compound	space group	system	method	result
ordered SnS0.5Se1.5	Cm, monoclinic	-	r2SCAN+D3(BJ)	reciprocal of the direction-averaged inverse hole effective mass 0.492 mₑ
ordered PtSe0.75S0.25	Pm-3m, cubic	-	DFT-PBEsol	calculated bandgap energy 0.00 eV
BZrN2Cl	I-4m2, tetragonal	C substitutional on N, 1 in 10	DFT (r2SCAN)	net μ_spin per cell 0.999 μ_B; largest on-site spin moment 0.344 μ_B
Na2TlFeO4	P2/m	-	MVS	largest on-site spin moment 4.134 μ_B